| compound | symmetry | system | theory | remark | result |
|---|---|---|---|---|---|
| Zr₂TaSeS₄Te | Cm, monoclinic | - | rev-vdW-DF2 | - | electronic density of states near the Fermi level (within about 0.4 eV) 0.403 states/eV per atom |
| CdIn₂GeN₄ | I4̄2m, tetragonal | neutral cadmium vacancy, 32-atom supercell | DFT (LDA) | - | total spin magnetic moment of the cell 2 Bohr magnetons; largest local spin magnetic moment μ_spin 0.438 Bohr magnetons |
| ZrPdAl₅ | P4/mmm, tetragonal | substitutional platinum on the palladium site, sublattice concentration 1/4 | DFT-HSE06 | - | substitution energy E_sub -0.68 eV |
| NiGeP₃ | Cc, monoclinic | neutral nickel vacancy, 30-atom cell, chemical potentials of the pure elements | DFT-PBEsol | - | formation enthalpy 2.06 eV |
| TaIrCoAl | P4mm, tetragonal | substitutional hafnium on the tantalum site, sublattice concentration 1/8 | DFT-PBEsol | - | electronic density of states near the Fermi level (within about 0.4 eV) 0.640 states/eV per atom |
| KTl₄Br₅ | Immm, orthorhombic | substitutional sulfur on the bromine site (site 1 of 3), sublattice concentration 1/15 | DFT-r2SCAN | - | substitution energy E_sub 2.58 eV |
| CaTi2O4-type iron(II,III) oxide | - | - | DFT-PBEsol | - | a 2.734 Å; lattice constant b 9.778 Å; c lattice constant 9.774 Å |
| Cu10Sn3 | P63/m | Al substituting for Sn, 1 in 6 | r2SCAN+SOC | doubtful | electronic density of states near the Fermi level (within about 0.4 eV) 0.215 states/eV per atom |
| In₂GaAl₃As₆ | P3m1, trigonal | neutral aluminum vacancy (site 1 of 3), 36-atom cell, chemical potentials of the pure elements | PET-OMat-S+D3(BJ) (machine-learned potential) | - | formation enthalpy 2.50 eV |
| NbWB | P2₁/m, monoclinic | - | DFT-PBEsol | - | volume per atom 12.7 Å³/atom |
| ReCr₂O₆ (001) surface | P4₂/mnm, tetragonal | 9.0 Å thin film | HISS | - | net magnetic moment μ 0.78 μB/atom |
| Ta₂FeB₂ | P4/mbm, tetragonal | - | PBEsol+DMFT | - | maximum long-time d-shell magnetic moment in the paramagnetic phase 1.579 Bohr magnetons; largest unscreened (instantaneous) d-shell local moment 2.147 Bohr magnetons |